DFT results

cubic GaSb(111)B/hexagonal WSe2(0001), lattice match 2 was studied in r2SCAN+rVV10, where its work of separation W_sep equals 0.261 J/m2, its shortest distance across the interface equals 2.82 Å and its interface dipole equals 0.454 eV.
cubic SrO(100)/cubic CaO(100) was studied in r2SCAN+rVV10, where its work of separation W_sep equals 0.531 J/m2, its shortest distance across the interface equals 2.53 Å and its interface dipole equals 0.0216 eV.
β-Ta2N(11-2-1)/tetragonal TaO2(110) was studied in r2SCAN+rVV10, where its work of separation W_sep equals 2.50 J/m2, its shortest distance across the interface equals 1.97 Å and its work function of the film minus that of the substrate equals -0.00567 eV.
Within r2SCAN+rVV10, F-43m GaAs(111)B on R-3m Bi2Se3(0001) is found to have a work of separation W_sep of 0.221 J/m2, a shortest distance across the interface of 2.55 Å and an interface dipole of 0.336 eV.
Fd-3m Ge(110) on Pnma CaH2(011), fit 2 was studied in r2SCAN+rVV10, where its work of separation W_sep equals 1.34 J/m2, its shortest distance across the interface equals 1.63 Å and its interface dipole equals 1.80 eV.
Fm-3m MgO(100) on P-3m1 Hf2N2S(0001) was studied in r2SCAN+rVV10, where its work of separation W_sep equals 1.20 J/m2, its shortest distance across the interface equals 2.17 Å and its interface dipole equals -1.85 eV.
monoclinic Bi2In4S9(100)/cubic LaAlO3(110) was studied in r2SCAN+rVV10, where its work of separation W_sep equals 0.473 J/m2, its shortest distance across the interface equals 2.38 Å and its interface dipole equals 1.40 eV.
Within r2SCAN+rVV10, orthorhombic Pd3S(110)/cubic TiC(100) is found to have a work of separation W_sep of 2.37 J/m2, a shortest distance across the interface of 1.99 Å and a work function of the film minus that of the substrate of 0.325 eV.
Within r2SCAN+rVV10, orthorhombic NiSi(001)/fcc Cu(100), lattice match 2 is found to have a work of separation W_sep of 3.17 J/m2, a shortest distance across the interface of 2.23 Å and a work function of the film minus that of the substrate of -0.137 eV.
Within r2SCAN+rVV10, Pm-3m RuAl(110) on R-3m KPrTe2(10-14), fit 2 (remark: this method failed a lab check: work of separation) is found to have a work of separation W_sep of 1.35 J/m2.
fcc Au(100)/tetragonal Hf2Si(211), lattice match 2 was studied in r2SCAN+rVV10, where its work of separation W_sep equals 3.64 J/m2, its shortest distance across the interface equals 2.47 Å and its work function of the film minus that of the substrate equals 0.921 eV.
Within r2SCAN+rVV10, fluorite-type HgF2(100)/cubic CaO(100), lattice match 2 is found to have a work of separation W_sep of 1.43 J/m2, a shortest distance across the interface of 2.19 Å and an interface dipole of 2.81 eV.
Within r2SCAN+rVV10, L21 Co2FeAl(110)/cubic CoAl(110) is found to have a work of separation W_sep of 5.56 J/m2, a shortest distance across the interface of 2.43 Å and a work function of the film minus that of the substrate of -0.145 eV.
Within r2SCAN+rVV10, WC-type MoP(10-10)/monoclinic ScTaO4(010) (remark: this method failed a lab check: work of separation) is found to have a work of separation W_sep of 0.530 J/m2.
R-3m RbTbSe2(10-14) on P4mm BaTiO3(210) was studied in r2SCAN+rVV10, where its work of separation W_sep equals 1.33 J/m2, its shortest distance across the interface equals 2.32 Å and its interface dipole equals 0.190 eV.
rhombohedral CaCO3(0001)/hexagonal MoSe2(0001) was studied in r2SCAN+rVV10, where its work of separation W_sep equals 0.244 J/m2, its shortest distance across the interface equals 2.97 Å and its interface dipole equals 0.188 eV.
Within r2SCAN+rVV10, P31c Si3N4(10-10) on P21/c La2Si2O7(011) is found to have a work of separation W_sep of 2.05 J/m2, a shortest distance across the interface of 1.63 Å and an interface dipole of 2.19 eV.
Fd-3m ZnFe2O4(110) on P21/c SrBiO3(010) was studied in r2SCAN+rVV10, where its work of separation W_sep equals 2.01 J/m2, its shortest distance across the interface equals 1.94 Å and its interface dipole equals 1.41 eV.
Within r2SCAN+rVV10, cubic PtAl(100)/cubic TiN(100) is found to have a work of separation W_sep of 1.59 J/m2, a shortest distance across the interface of 2.06 Å and a work function of the film minus that of the substrate of 1.72 eV.
Within r2SCAN+rVV10, F-43m GaAs(100) on Fm-3m NaCl(100) is found to have a work of separation W_sep of 0.403 J/m2, a shortest distance across the interface of 2.98 Å and an interface dipole of 0.978 eV.
Within r2SCAN+rVV10, I4/mmm Pa(101) on Pnma SrCaSi(101), fit 3 (remark: this method failed a lab check: work of separation) is found to have a work of separation W_sep of 1.62 J/m2.
Within r2SCAN+rVV10, cubic RbCl(100)/cubic Si(100), lattice match 4 is found to have a work of separation W_sep of 0.302 J/m2, a shortest distance across the interface of 2.23 Å and an interface dipole of -2.38 eV.
Ir(111) on a WO3(−101) (monoclinic tungsten trioxide structure) substrate was studied in r2SCAN+rVV10 (remark: this method failed a lab check: a work of adhesion's change between two substrates), where its work of separation W_sep equals 0.640 J/m2, its work of adhesion (limited to the metal's work of cohesion) equals 0.642 J/m2 and its Young's contact angle equals 141 °.
hexagonal perovskite Ba5Nb4O15(0001)/hexagonal GaN(11-20) was studied in r2SCAN+rVV10, where its work of separation W_sep equals 0.743 J/m2, its shortest distance across the interface equals 2.02 Å and its interface dipole equals -2.65 eV.
Within r2SCAN+rVV10, Fm-3m Yb(111) on Fm-3m NbC(100) is found to have a work of separation W_sep of 2.27 J/m2, a shortest distance across the interface of 2.45 Å and a work function of the film minus that of the substrate of -0.827 eV.
C15 YNi2(100)/cubic ZnS(100) was studied in r2SCAN+rVV10 (remark: this method failed a lab check: work of separation), where its work of separation W_sep equals 2.94 J/m2.
Within r2SCAN+rVV10, cubic BaO(100)/kesterite Cu2ZnSnS4(001), lattice match 2 is found to have a work of separation W_sep of 1.15 J/m2, a shortest distance across the interface of 1.88 Å and an interface dipole of -2.72 eV.
R-3m Sr3P2O8(0001) on R-3c AlF3(0001) was studied in r2SCAN+rVV10, where its work of separation W_sep equals 0.291 J/m2, its shortest distance across the interface equals 2.58 Å and its interface dipole equals -0.348 eV.
Within r2SCAN+rVV10, C15 YRh2(100)/rhombohedral Sb(0001) is found to have a work of separation W_sep of 2.39 J/m2, a shortest distance across the interface of 2.54 Å and a work function of the film minus that of the substrate of -0.562 eV.
tetragonal LaOF(100)/antifluorite Mg2Si(111) was studied in r2SCAN+rVV10, where its work of separation W_sep equals 1.14 J/m2, its shortest distance across the interface equals 2.00 Å and its interface dipole equals -1.81 eV.
Within r2SCAN+rVV10, P42/mnm RuIn3(100) on Pna21 ZnSiN2(010) is found to have a work of separation W_sep of 1.53 J/m2, a shortest distance across the interface of 2.17 Å and an interface dipole of -0.542 eV.
Within r2SCAN+rVV10, orthorhombic La2TiO5(100)/tetragonal BaTiO3(100), lattice match 3 is found to have a work of separation W_sep of 2.26 J/m2, a shortest distance across the interface of 1.75 Å and an interface dipole of 0.0149 eV.